Simulation summary

| Crystal | Space group | Theory | Average electronic part of the relative permittivity | n_∞ (orientational average) |
|---|---|---|---|---|
| CuAg₂C₃N₃Se₃ | Cm | r2SCAN | 3.811 | 1.952 |